First-principles data

[HSE06] CoCu2Al2 (I4mm), Mn substituting for Co, 1 in 5: density of states within about 0.4 eV of the Fermi level = 0.234 states/eV per atom, spin polarisation near the Fermi level = -24.47 %, net spin moment of the cell = 9.047 μB, largest spin moment on one atom = 3.916 μB
[HSE06] IrNiO4, (010) film, about 12 Å thick ({110} on the underlying tetragonal axes), with C for the outermost O: density of states within about 0.2 eV of the Fermi level = 0.180 states/eV per atom, spin polarisation near the Fermi level = 55.37 %, largest spin moment on one atom = 1.163 μB
[r2SCAN] Ba₃Ti₂SnO₉ (Cmm2), neutral vacancy on the titanium sublattice (V_Ti), 30 atoms/cell: net spin moment of the cell = 4 μB, largest spin moment on one atom = 0.699 μB
[r²SCAN+D3(BJ)] BiRhBr₆ (C2), isolated sheet, 3 ML: mean electron effective mass = 3.89 m_e